DFT results

| Compound | Space group | Case | Functional | Result |
|---|---|---|---|---|
| alpha-sodium aluminum dioxide | R-3m, #166 | neutral oxygen vacancy, +1.2% biaxial strain in the (0001) plane of the ordered structure, 28-atom supercell | HSE06@PBE | computed maximum bandgap in the neighbourhood of the Fermi energy 3.720 eV; computed HOMO-LUMO gap 3.720 eV |
| gallium(III) antimonide | - | substitutional arsenic impurity at the antimony site, 1-in-16 replacement | PET-OMat-S (machine-learned potential) | substitution energy E_sub -0.26 eV |